Calculated properties

CH3CC* → CH2CC* + H* on Ni/Si-terminated NiSi(111) by rev-vdW-DF2 -> C-H distance in the transition state (breaking bond) 1.54 Å, magnitude of the transition state's imaginary frequency (rigid slab) 1037 cm-1, net Bader charge on the adsorbate in the transition state -2.20 e, zero-point correction to the forward barrier -0.18 eV
the reaction CH3NCH2* → CH3NCH* + H* on Ir(111) by rev-vdW-DF2 -> C-H distance in the transition state (breaking bond) 1.20 Å, magnitude of the transition state's imaginary frequency (rigid slab) 111 cm-1, net Bader charge on the adsorbate in the transition state -0.17 e, zero-point correction to the forward barrier -0.12 eV
cyclo[CCHCHCHCH]_ad + O_ad → cyclo[CCCHCHCH]_ad + OH_ad on the (111) surface of Mo by rev-vdW-DF2 -> C-H distance in the transition state (breaking bond) 1.35 Å, H-O distance in the transition state (forming bond) 1.35 Å, magnitude of the transition state's imaginary frequency (rigid slab) 1315 cm-1, net Bader charge on the adsorbate in the transition state -2.05 e, zero-point correction to the forward barrier -0.14 eV
surface reaction CH3CHC(ads) → CH2CHC(ads) + H(ads) on C49-TiSi2(021) with Si termination (lattice parameters a < c < b) by rev-vdW-DF2 -> C-H distance in the transition state (breaking bond) 1.62 Å, magnitude of the transition state's imaginary frequency (rigid slab) 884 cm-1, net Bader charge on the adsorbate in the transition state -1.89 e, zero-point correction to the forward barrier -0.16 eV
reaction Ru(EtCp)2* + O* → Ru(cyclo[C(CH2CH3)CCHCHCH])(EtCp)* + OH* on Ru(10-15) by rev-vdW-DF2 -> C-H distance in the transition state (breaking bond) 1.32 Å, H-O distance in the transition state (forming bond) 1.29 Å, magnitude of the transition state's imaginary frequency (rigid slab) 1379 cm-1, net Bader charge on the adsorbate in the transition state -1.20 e, zero-point correction to the forward barrier -0.06 eV
*CHCHCHCHC + *O → *CCHCHCHC + *OH on Rh(111) by rev-vdW-DF2 -> C-H distance in the transition state (breaking bond) 1.40 Å, H-O distance in the transition state (forming bond) 1.30 Å, magnitude of the transition state's imaginary frequency (rigid slab) 1669 cm-1, net Bader charge on the adsorbate in the transition state -1.14 e, zero-point correction to the forward barrier -0.16 eV
elementary step HCO* → CO* + H* on β-Mo2N(001) (Mo/N termination) by rev-vdW-DF2 -> C-H distance in the transition state (breaking bond) 1.54 Å, magnitude of the transition state's imaginary frequency (rigid slab) 677 cm-1, net Bader charge on the adsorbate in the transition state -1.15 e, zero-point correction to the forward barrier -0.11 eV
CH3C(C)CH2* dissociation to CH3C(C)CH* + H* at the (110) surface of tungsten by rev-vdW-DF2 -> C-H distance in the transition state (breaking bond) 1.53 Å, magnitude of the transition state's imaginary frequency (rigid slab) 1108 cm-1, net Bader charge on the adsorbate in the transition state -1.49 e, zero-point correction to the forward barrier -0.14 eV
conversion of the ring species cyclo[C(CCH3)CHCHCHCH]* to cyclo[C(CCH3)CCHCHCH]* with release of H* onto Al/Ni-terminated NiAl(110) by rev-vdW-DF2 -> C-H distance in the transition state (breaking bond) 1.73 Å, magnitude of the transition state's imaginary frequency (rigid slab) 789 cm-1, net Bader charge on the adsorbate in the transition state -1.63 e, zero-point correction to the forward barrier -0.12 eV
surface reaction cyclo[C(CHCH2)CHCHCHCH]* → cyclo[C(CCH2)CHCHCHCH]* + H* on a CsCl-type RuSi(110) surface terminated by both Ru and Si by rev-vdW-DF2 (remark: the barrier may be too low, as DFT didn't follow the whole path) -> C-H distance in the transition state (breaking bond) 1.74 Å, magnitude of the transition state's imaginary frequency (rigid slab) 650 cm-1, net Bader charge on the adsorbate in the transition state -0.81 e, zero-point correction to the forward barrier -0.19 eV
(CH3)3CN* → CH3C(CH2)(CH3)N* + H* on the Si-terminated (10-11) surface of hexagonal MoSi2 by rev-vdW-DF2 (remark: the surface itself rearranges) -> C-H distance in the transition state (breaking bond) 1.64 Å, magnitude of the transition state's imaginary frequency (rigid slab) 935 cm-1, net Bader charge on the adsorbate in the transition state -1.74 e, zero-point correction to the forward barrier -0.17 eV
the reaction CH3CCH* → CH2CCH* + H* on Al-terminated θ-CuAl2(001) by rev-vdW-DF2 -> C-H distance in the transition state (breaking bond) 1.70 Å, magnitude of the transition state's imaginary frequency (rigid slab) 1002 cm-1, net Bader charge on the adsorbate in the transition state -2.42 e, zero-point correction to the forward barrier -0.18 eV
*CH2 + *O → *CH + *OH on Cu(111) by rev-vdW-DF2 -> C-H distance in the transition state (breaking bond) 1.42 Å, H-O distance in the transition state (forming bond) 1.24 Å, magnitude of the transition state's imaginary frequency (rigid slab) 1551 cm-1, net Bader charge on the adsorbate in the transition state -1.24 e, zero-point correction to the forward barrier -0.12 eV